Computed values

At the r2SCAN+rVV10 level, ZnGeSbP [P2221] shows a mh* along the heaviest direction of 0.41 mₑ, a separation ΔE between the top valence band and the next lower band at the hole band edge of 0.02 eV, a smallest vertical gap to the next band up among states near the conduction band edge of 0.00 eV, a minimum splitting between the top two valence bands near the VBM of 0.00 eV, a splitting between the spin-up and spin-down conduction band minima of 0.00 eV and an absolute VBM offset between spin channels of 0.00 eV.

At the r2SCAN+rVV10 level, NaCaIBr2 [No. 63] shows a mh* along the heaviest direction of 20.37 mₑ, a separation ΔE between the top valence band and the next lower band at the hole band edge of 0.15 eV, a smallest vertical gap to the next band up among states near the conduction band edge of 0.04 eV, a minimum splitting between the top two valence bands near the VBM of 0.00 eV, a splitting between the spin-up and spin-down conduction band minima of 0.00 eV and an absolute VBM offset between spin channels of 0.00 eV.

At the r2SCAN+rVV10 level, SnO [No. 64] shows a mh* along the heaviest direction of 4.93 mₑ, a separation ΔE between the top valence band and the next lower band at the hole band edge of 1.71 eV, a smallest vertical gap to the next band up among states near the conduction band edge of 0.78 eV, a minimum splitting between the top two valence bands near the VBM of 1.24 eV, a splitting between the spin-up and spin-down conduction band minima of 0.00 eV and an absolute VBM offset between spin channels of 0.00 eV.

According to r²SCAN, MgIn2Si2O8 [No. 14] (remark: or more) has a mh* along the heaviest direction of 50 mₑ.

According to r2SCAN+rVV10, CsMgI3 [No. 194] has a mh* along the heaviest direction of 1.55 mₑ, a separation ΔE between the top valence band and the next lower band at the hole band edge of 0.32 eV, a smallest vertical gap to the next band up among states near the conduction band edge of 0.46 eV, a minimum splitting between the top two valence bands near the VBM of 0.19 eV, a splitting between the spin-up and spin-down conduction band minima of 0.00 eV and an absolute VBM offset between spin channels of 0.00 eV.

According to r2SCAN+rVV10, Cd7Te6Br2 [No. 115] has a mh* along the heaviest direction of 29.74 mₑ, a separation ΔE between the top valence band and the next lower band at the hole band edge of 0.00 eV, a smallest vertical gap to the next band up among states near the conduction band edge of 0.81 eV, a minimum splitting between the top two valence bands near the VBM of 0.00 eV and a mean in-plane effective mass of electrons me* of 0.12 mₑ.

At the r²SCAN level, stishovite (SiO2) [No. 136] shows a mh* along the heaviest direction of 1.83 mₑ, a smallest vertical energy distance from the hole band to the next band near the VB edge of 0.88 eV and a smallest vertical gap to the next band up among states near the conduction band edge of 1.11 eV.

At the r2SCAN+rVV10 level, Hg5As2I4 [No. 4] shows a mh* along the heaviest direction of 7.22 mₑ, a separation ΔE between the top valence band and the next lower band at the hole band edge of 0.09 eV, a smallest vertical gap to the next band up among states near the conduction band edge of 1.45 eV, a minimum splitting between the top two valence bands near the VBM of 0.00 eV, a splitting between the spin-up and spin-down conduction band minima of 0.00 eV and an absolute VBM offset between spin channels of 0.00 eV.